Simulation summary

rhombohedral Mg$_{3}$HgZnS$_{5}$ (space group No. 160) (+0.5% (11$\bar{2}$0) biaxial strain) was studied in HSE06, where its mean atomic volume equals 22.9 A^3/atom. tetragonal Ba$_{2}$IrO$_{4}$ (space group No. 139) was studied in MS-B86bl, where its mean atomic volume equals 15.6 A^3/atom.